interphase-boundary diffusion of P along coincidence-matched Rh(111)/β-Si₃N₄(0001) (25:3 supercell match, relative rotation 30°, with the strain (2% and 2%) applied to Si₃N₄) was studied in RPBE (remark: the same calculation in r2SCAN missed its lab check; an idealized interface), where its diffusion barrier of the P_RhV_Rh pair along [1̄01] equals 1.67 eV, its diffusion barrier of the P_RhV_Rh pair along [12̄1] equals 1.67 eV, its activation energy for migration of the P interstitial or interstitialcy along [1̄01] equals 0.84 eV and its activation energy for migration of the P interstitial or interstitialcy along [12̄1] equals 0.84 eV.